First-principles data

[PBEsol] Al2WO6 [P-31m], -1.2% biaxial strain in the (0001) plane: lowest zone-center optical phonon frequency (negative if imaginary) = 262.5 cm^-1, ε∞ (isotropic average) = 5.292, polarization-averaged long-wavelength refractive index = 2.300, ne − no = 0.216
[PBEsol] thortveitite-type In₂Ge₂O₇, +2.4% shear deformation between [100] and [010]: lowest zone-center optical phonon frequency (negative if imaginary) = -66.64 cm^-1